Calculated properties

With HSE, we obtain for a Cr dopant on a Hf site in a-Hf16.67Si16.67O66.67 (at.%) (average over sites) (remark: this method missed its lab check; a learned potential made the glass; often inside a band) an unrelaxed charge transition level from E_VBM, -1 → -2 in the -1 geometry of 6.24 eV and a vertical transition level (-1 → -2), depth below the conduction band minimum of -0.30 eV.

Calculations on the 193Ir Mössbauer spectrum of Ni2IrGe (P4/mmm) with r²SCAN yield a nuclear quadrupole splitting of Ir of -3.68 mm/s, an Ir-site V_zz of -23.9 ×10²¹ V/m² and an EFG asymmetry parameter η at the Ir site of 0.00.